Calculated properties

orthorhombic Sc₆CoGa₅ (space group Cmmm) by r²SCAN => D(EF) 0.45 per eV per atom
KMoBr6 (space group C2/c) by r2SCAN+U+rVV10 => D(EF) 0.088 per eV per atom
hexagonal Ta₂AuC (space group P6₃/mmc) by r²SCAN => D(EF) 0.48 per eV per atom
monoclinic Y₆PtAs₂S₃ (space group C2/m) by r²SCAN => D(EF) 0.50 per eV per atom
orthorhombic Mn₄Co₃Pt (space group Pmmm) by r²SCAN => D(EF) 0.73 per eV per atom
orthorhombic Zr₃PdC (space group Cmcm) by r²SCAN => D(EF) 0.54 per eV per atom
orthorhombic dihafnium nitride (space group Pnnm) by r²SCAN => D(EF) 0.38 per eV per atom
hexagonal Hf₄AlC₂O (space group P-6m2) by r²SCAN => D(EF) 0.28 per eV per atom